compound; space group; case; theory; remark; result
RuNiGe2; P21; +3% biaxial strain in the (010) plane; AM05; doubtful; density of states within about 0.2 eV of the Fermi level 0.236 states/eV per atom
RuCo; P3m1; -; PBEsol; -; "density of states within about 0.2 eV of the Fermi level 1.010 states/eV per atom; spin polarisation near the Fermi level -10.93 %"
Fe₂Co₄InSi; R-3m; -; PBE; doubtful; "density of states within about 0.2 eV of the Fermi level 0.510 states/eV per atom; spin polarisation near the Fermi level -22.98 %"
fcc Ca; -; -; PBEsol; -; "density of states within about 0.2 eV of the Fermi level 1.268 states/eV per atom; mean Fermi velocity 3.684 10⁵ m/s; Drude plasma energy (mean over directions) 4.284 eV; resistivity times mean free path, ρλ (mean over directions) 11.78 10⁻¹⁶ Ω m²"